Formula, Symmetry, Method, Result
double perovskite La₂MgGeO₆, -, r2SCAN, formation enthalpy -3.13 eV atom⁻¹
triclinic Nb₆O(1̄12) surface, No. 2, r2SCAN, work function φ 4.17 eV